Simulation summary

PBEsol predicts that Mo₃W₂ (C2/m) (uniaxially strained by +1.5% along [100]) has a density of states N(E) averaged over approximately E_F ± 0.2 eV of 0.549 states/eV per atom, an E_strain of 4.189 meV per atom and a σ_uniaxial (tensile > 0) of 5.802 GPa.

GW (G0W0 from PBE) predicts that AlInN₂ (P3m1) (uniaxially strained by +2% along [0001]) has a theoretical smallest direct gap of 1.517 eV. In the lab, Al0.5In0.5N (alloy, wurtzite, P63mc) shows an optical gap of 2.56 eV (film, sputtered on sapphire, degenerate n-type 10^20-10^21 cm-3, Burstein-Moss shifted).

r²SCAN gives ScBaGeH (P3m1) (fixed BaAlGeH cell) a theoretical smallest direct gap of 1.354 eV.

PBE+D3(BJ) gives HfWS₄ (P-6m2) (fixed WVS₄ cell) a density of states N(E) averaged over approximately E_F ± 0.2 eV of 0.166 states/eV per atom.

HSEsol predicts that InScN₂ (P4/mmm) (+1% uniaxial deformation along [001], cell otherwise fixed) has a theoretical smallest direct gap of 2.177 eV.

HSE06 predicts that SiGe₇ (Pmm2) (remark: doubtful: the step to a band edge, which was taken from another method's bands, may not hold here) has a theoretical smallest direct gap of 1.181 eV.

r²SCAN+rVV10 predicts that VSnSe4 (P-3m1) has a density of states N(E) averaged over approximately E_F ± 0.2 eV of 0.442 states/eV per atom, a near-E_F spin polarization of 71.57 % and a largest on-site spin moment of 1.529 μB.

GFN1-xTB (tight binding) predicts that PbGeSi14 (P-42m) has a C44 of 48.29 GPa.